{"compound": "Fr2CdTe2", "space_group": "Ibam", "method": "r2SCAN+rVV10", "volume per atom [Å^3/atom]": 46.6}